DFT results

1. S-site Si in free-standing 1T-ZrS2 single layer: dielectric-dependent range-separated hybrid r2SCAN (remark: such values missed their lab check) (0/2−) charge transition level above the VBM 2.25 eV, (0/2−) charge transition level below the CBM 0.60 eV, position of the 0/-2 defect transition level relative to E_vac -5.25 eV
2. α-cristobalite SiO2(101) surface with 4.9 single silanol groups per nm², band of the skeletal bend at CH bonded to two C and Hf (the lower in wavenumber of 2 such; 4 modes per cell) at the reacting site after the step O-Hf(C5H5)2Cl* + H2O → O-Hf(C5H5)2(OH)* + HCl (earlier: HfCp2Cl2 binds at O-H and loses Cl as HCl), 1.6 nm² cell: rev-vdW-DF2 (remark: not checked against measurements; the product may have lower forms) integrated IR absorption intensity per cell, polarised along the surface normal 1.9 km/mol
3. dangling bond on an As atom bonded to three Ga, near the HfO2–GaAs(110) interface, 1.2 Å into the GaAs from interface 2, the lower (110) face of GaAs against HfO2, total charge 0, reaction: As• + NH3 → As-NH2 + H: r2SCAN+rVV10 (remark: one path at one site in one model; the released atom ends up bonded, not free; the climb out of an intermediate well exceeds this barrier; more than one step, with one saddle converged; not checked against measurements) reverse energy barrier 0.34 eV
4. C (Fd-3m), defect pair of a substitutional Al atom and a C self-interstitial (Al_{C}–C_{i}), charge -2, spin 1/2, about Cs symmetry, nucleus: C with 4 C at 1.50 to 1.56 Å, 2.17 Å from the atom with the most spin, mean of 2 alike: r2SCAN on HSE06 geometries (remark: in a test radical the isotropic part was over 25% off the all-electron value) A_iso(¹³C) 45.8 MHz, b(¹³C) (where A∥ = a + 2b) 3.54 MHz
5. non-crystalline Ga2O3, one triplet O2 molecule, at one cell's lowest site, centred 0.79 Å from the nearest atom of the undisturbed glass, closest contact O to O 2.45 Å: PBE0-D3(BJ) on r2SCAN+rVV10 geometries (remark: not checked against measurements; a learned potential made the glass; bonds of the glass change; the search can miss sites where the gas takes an electron or reacts) insertion energy (from the gas phase, negative when bound) 0.90 eV
6. a 2-atom Ta cluster on bare β-Si3N4(0001), unreacted with the surface: HSE06+D3(BJ)//r2SCAN+rVV10 (remark: the same calculation in r2SCAN+rVV10 missed its lab check; an atom lies within the surface; the surface is metastable, as it has a lower form; the flat form isn't level) E(heaped or upright) − E(flat-lying) 0.25 eV
7. atomic I adsorbed on Ni/Si-terminated NiSi(111) precovered with 1.9 (EtCp) per nm², 1.54 nm² cell: rev-vdW-DF2 Bader charge on the adsorbate (net) -0.48 e, adsorption-induced work function change 0.19 eV, harmonic ν_max of the adsorbate 121 cm⁻¹
8. reaction Al(N(CH3)2)2(hfac)* → Al(N(CH3)2)2* + hfac* on Al/Cu-terminated η2-CuAl(001) (axes b < c < a), hfac: hexafluoroacetylacetonate: harmonic transition-state theory on RPBE//rev-vdW-DF2 (remark: the barrier may be too low, as DFT didn't follow the whole path) 200 °C forward rate constant, log10(k/s⁻¹) 4.8, 300 °C forward rate constant, log10(k/s⁻¹) 6.2, 400 °C forward rate constant, log10(k/s⁻¹) 7.2, log₁₀(k_−1/s⁻¹), reverse step, per site with θ = 1 for each reacting adsorbate, T = 300 °C 5.8, log10 of the reactive sticking probability at 300 °C -5.5
9. NbC (Fm-3m), Sc diffusion via vacancies, on Nb's site, paired with a vacancy of Nb: r2SCAN meta-GGA QTAIM charge of Sc in the ground-state configuration 1.70 e, magnetic moment of Sc in the lowest-energy state 0 Bohr magnetons, relaxation volume in the lowest-energy state -1.7 Å^3, closest Sc-C contact in the lowest-energy structure 2.27 Å
10. the reaction Pt(acac)2(g) → Pt(s) + 3 C2H2(g) + 4 CO(g) + 4 H2(g), acac: acetylacetonate: ωB97M-V with measured sublimation enthalpies (remark: this method missed its lab check) ΔH_298K for the reaction 9.09 eV
11. the reaction Al(CH3)Cl* → Al(CH3)* + Cl* on Al/Ru-terminated RuAl(110): RPBE//rev-vdW-DF2 E_TS − E_IS, with the adsorbed reactant as initial state 0.12 eV
12. a-In–Ga–Zn–O with cation ratio In:Ga:Zn = 2:1:3, In atom (with a share of the trapped electrons; neighbours O at 2.09, 2.14, 2.16 and 2.54 Å; nearest metal Zn at 2.52 Å; 1.72 Å from the defect) at an O vacancy (charge 0; the missing O was bonded to 3 In and 1 Zn; nearest metals In at 1.7 Å, Zn at 1.9 Å, In at 2.5 Å, In at 2.6 Å and In at 3.2 Å): r2SCAN meta-GGA (remark: not checked against measurements; a learned potential made the glass; includes a lasting rearrangement of the glass; with the core hole its sign may differ) In 1s BE shift (initial state only) vs. mean In BE of the defect-free film -0.07 eV, initial-state ΔBE(In 1s) vs. the same atom without the defect 0.27 eV
13. antipolar o-Hf0.5Zr0.5O2 (Pbca) with 12.5% Sc cation substitution compensated by 3.12% vacancies on the O sublattice, clamped to the polar phase's (001) plane at +2% biaxial strain, in its own lowest orientation, one quasi-random Hf14Zr14Sc4O62 cell: r2SCAN+rVV10 cell volume normalized per cation site 33.91 Å^3, mean of the two in-plane normal stresses (positive in tension) 5.9 GPa
14. cubic SrTiO3 (Pm-3m), Pt on Sr's site: r2SCAN with HSE06 band edges (remark: spin-orbit coupling matters here, and is left out; less sure for a partly filled d or f shell; the host's gap is unsure) (+/0) charge transition level above the VBM 1.59 eV, (+/0) charge transition level below the CBM 1.74 eV
15. a-In–Ga–Zn–O with cation ratio In:Ga:Zn = 5:1:6, O atom (neighbours Ga at 1.85 Å (which has 4 O), Zn at 1.97 Å (4 O), Zn at 2.10 Å (4 O), In at 2.24 Å (6 O); 3.59 Å from the defect) at an O vacancy (charge 0; the missing O was bonded to 2 In and 2 Zn; nearest metals In at 1.8 Å, In at 1.9 Å, Zn at 2.0 Å, Zn at 2.6 Å and Ga at 3.7 Å): LAK with a full core hole on r2SCAN geometries (remark: such values missed their lab check; a learned potential made the glass) oxygen K-edge absorption threshold shift ΔE relative to the same atom in the absence of the defect 0.32 eV, O K-edge XAS centroid shift vs. the same atom in the defect-free structure 0.10 eV
16. one Se atom on free-standing monolayer h-BN with a single B vacancy whose 3 rim atoms are replaced by O, where it lands: r2SCAN+rVV10 harmonic frequency of the adsorbate's highest mode (frozen substrate) 206 cm⁻¹
17. Hf(N(CH3)2)3(NH) adsorbed on the hafnium/nitrogen-terminated (100) face of HfN: r2SCAN+rVV10//rev-vdW-DF2 (remark: the same calculation in rev-vdW-DF2 missed its lab check) formation energy ΔE_f with respect to solid hafnium and gaseous CH4, NH3 and H2 -0.34 eV
18. a-In–Ga–Zn–O with cation ratio In:Ga:Zn = 3:2:1, In atom (bonded to 5 O; to 6 O without the defect; 2.49 Å from the defect) at an O vacancy holding one H (charge +1; as H on metal; the missing O was bonded to 2 In and 2 Ga; nearest metals Ga at 1.8 Å, Ga at 2.1 Å, In at 2.5 Å, In at 2.6 Å and In at 3.6 Å): r2SCAN meta-GGA (remark: not checked against measurements; a learned potential made the glass; without the cell's charged background, about 0.2 eV higher per unit of positive charge; with the core hole its sign may differ) In 1s BE shift (initial state only) vs. mean In BE of the defect-free film 0.47 eV, initial-state ΔBE(In 1s) vs. the same atom without the defect 0.40 eV
19. the reaction CH3CHCH3* → CH3CCH3* + H* on Al-terminated Ni2Al3(10-11): harmonic transition-state theory on r2SCAN+rVV10//rev-vdW-DF2 (remark: the same calculation in rev-vdW-DF2 missed its lab check on barriers) 200 °C forward rate constant, log10(k/s⁻¹) 0.1, 300 °C forward rate constant, log10(k/s⁻¹) 2.4, 400 °C forward rate constant, log10(k/s⁻¹) 4.1, log₁₀(k_−1/s⁻¹), reverse step, per site with θ = 1 for each reacting adsorbate, T = 300 °C 3.6
20. (001) superlattice composed of the perovskites SrTiO3 and SrZrO3, 1 and 3 cation planes in turn, stress-free, space group Pc, pseudocubic axes a ≤ b: r2SCAN+rVV10 (remark: not checked against measurements; the cell is polar, so this may be a frozen ferroelectric's response; omits the quantum motion that keeps real SrTiO3 non-polar) ionic polarization calculated from formal charges 7.3 μC/cm2
21. Si at a symmetric tilt GB (Σ11, GB plane (113), rotation axis [1-10]) in W (bcc), substituting for W, 3.0 solute atoms per nm²: r2SCAN meta-GGA shortest Si-W contact 2.50 Å, Q_Bader of solute Si -0.50 e, increase in normal expansion over the pure, solute-free grain boundary -0.17 Å
22. 8-formula-unit perovskite BaTiO3 cell containing 1 Mg and 2 Nb in place of Ti atoms, lowest arrangement found, stress-free, space group Cm, pseudocubic axes a ≤ b ≤ c, single domain at 0 K and fixed strain: r2SCAN+rVV10 with PBEsol's Born charges and ε∞ (remark: this method missed its lab check; the cell is polar, so this may be a frozen ferroelectric's response) smallest principal component of the static permittivity tensor 36.2, intermediate principal value of the static permittivity tensor 53.2, largest principal zero-frequency dielectric constant 113
23. CdTe (F-43m) with N on 3.12% of the Te sites (4.5×10²⁰ cm⁻³), periodic array of neutral dopants, at the undoped r2SCAN+rVV10 lattice, no spin-orbit coupling: LAK on r2SCAN geometries (remark: not checked against measurements) shift of the lowest split CBM level upon doping -0.232 eV, spectral weight (split conduction band edge, lowest level) 84 %, change in energy on doping of the second-lowest level arising from the conduction band edge splitting 0.745 eV, spectral weight of the second-lowest CBM-derived level 11 %
24. monoclinic ZrO2, defect pair of a Mg dopant on a Zr site and H at an interstitial site (Mg_{Zr}–H_{i}), charge 0, spin 1/2, about C1 symmetry: r2SCAN on HSE06 geometries (remark: this charge is never the stable one) N↑ − N↓ summed over all H atoms 0.00 electrons, N↑ − N↓ summed over all Mg atoms 0.00 electrons, N↑ − N↓ summed over all O atoms 1.03 electrons, N↑ − N↓ summed over all Zr atoms -0.04 electrons
25. Os2Al3 (I4/mmm), free-standing (101) slab, 0.67 nm thick,, 11 atomic layers, both faces Al-terminated and cut 0.59 Å above the next Al layer, 300 K, current along [1-1-1]: RPBE on rescaled r2SCAN geometries (remark: not checked against measurements) ballistic-limit G/W 3.80 G₀/nm, ballistic conductance per unit area 0.436 ×10¹⁵ S/m², conductance per unit cross section relative to bulk in the ballistic limit 1.46, fraction of bulk conductivity at the same constant scattering time 1.37
26. perovskite CaTiO3 with 1 Ti replaced by Zn and 2 Ca by La in a supercell of 8 formula units, lowest arrangement found, stress-free, space group P1, pseudocubic axes a ≤ b ≤ c: DFT (PBEsol) (remark: the same calculation in r2SCAN+rVV10 missed its lab check; the perovskite cell's tilts and polarity may come from its cation order; the cell is polar, so this may be a frozen ferroelectric's response) ω_soft (E ∥ a) 77 cm⁻¹, polar soft-mode frequency ω_SM along b 102 cm⁻¹, soft-mode frequency ω_s in the c direction 125 cm⁻¹, soft-mode dielectric strength normalised to the sum over all polar phonons (E ∥ a) 0.50, relative weight of the soft mode in the phonon part of the permittivity (E ∥ b) 0.11, Δε_soft/ε_ion along c 0.19
27. m-HfO2(-111) fluorinated to 18.3 F atoms/nm², one impact of a neutral 25 eV Xe atom, incident along the normal, aimed at a point 0.1 Å from the highest Hf atom, on a line that passes 0.54 Å from F 1.8 Å above the top and 0.10 Å from Hf at the top, slab at 0 K: r2SCAN molecular dynamics (remark: not checked against measurements; the total energy wasn't well conserved; one trajectory, not a mean) outgoing kinetic energy of the scattered xenon projectile 1.30 eV, percentage of initial kinetic energy retained by the reflected xenon 5.2 %
28. a-In–Ga–Zn–O with cation ratio In:Ga:Zn = 2:1:2, O atom (of a hydroxyl; neighbours Ga at 1.96 Å (which has 5 O), In at 2.26 Å (6 O), In at 2.26 Å (6 O); H at 1.004 Å; 1.0 Å from the defect) at interstitial H (charge +1; as a hydroxyl; nearest metals Ga at 2.5 Å, Ga at 2.5 Å, Zn at 2.6 Å, In at 2.7 Å and In at 2.7 Å): LAK with a full core hole on r2SCAN geometries (remark: such values missed their lab check; a learned potential made the glass; includes a lasting rearrangement of the glass) oxygen K-edge absorption threshold shift ΔE relative to the same atom in the absence of the defect 2.31 eV, O K-edge XAS centroid shift vs. the same atom in the defect-free structure 1.21 eV
29. bixbyite In2O3 (Ia-3), C on O's site next to Ti on In's site, charge +2, C1 symmetry, local vibrational mode: the 2nd highest of 2, mainly a stretch of Ti-C: PBEsol at r2SCAN's lattice (remark: its lab check passed, but had no case like this) mode frequency (harmonic) 677 cm⁻¹
30. an O vacancy with added H near the interface of amorphous ZrO2 on amorphous Al2O3, 0.6 Å into the amorphous ZrO2 from interface 1: r2SCAN meta-GGA (remark: one site in one model; the glass itself may hold the carrier; a nearby site is lower; a lower state of another sort isn't counted; the same calculation in HSE06 missed its lab check) E(+1/0) − E_V, with E_V of amorphous ZrO2 3.70 eV
31. wurtzite GaN with 33.3% Gd on the cation sublattice, (0001) film at -1% biaxial strain, one quasi-random Ga32Gd16N48 cell, uniform polarization reversal through the layered hexagonal structure: r2SCAN+rVV10 (remark: this method missed its lab check; real films switch at far lower fields) theoretical intrinsic coercivity from the steepest slope of the polarization-reversal path, forward 32.9 MV/cm, intrinsic coercive field for backward switching, from the steepest slope of the energy path 34.8 MV/cm
32. the reaction CH3CH(CH3)OH* → CH3C(CH3)OH* + H* on Ru(0001) precovered with 1.9 (MeCp) per nm², 1.59 nm² cell: harmonic transition-state theory on optB88-vdW//rev-vdW-DF2 (remark: the same calculation in rev-vdW-DF2 missed its lab check on clean surfaces' barriers; any barrier to entering the layer is left out; may be too fast, as any rise to the separated fragments isn't counted) log10(s_r) at 300 °C, with s_r the reactive sticking coefficient without blocking by the layer -4.5